Computed values

With rev-vdW-DF2, we obtain for Rh(CH3C(O)CHC(CH2)O)(CO)2 adsorbed on Si-terminated MnP-type RhSi(011) (axes b < a < c) a shortest Rh-Si distance (adsorbate Rh, surface Si) of 2.37 Å, a shortest bond from adsorbate Rh to surface Rh of 2.79 Å, a shortest C-Si distance (adsorbate C, surface Si) of 1.96 Å, a shortest O-Si distance (adsorbate O, surface Si) of 1.70 Å, a shortest C-Rh distance (adsorbate C, surface Rh) of 2.10 Å and a longest C-C bond length in the adsorbate of 1.49 Å. Calculations on atomic Rh adsorbed on Rh(111) precovered with 15.9 Si per nm² (1.01 nm² cell) with rev-vdW-DF2 yield a shortest Rh-Si distance (adsorbate Rh, surface Si) of 2.25 Å.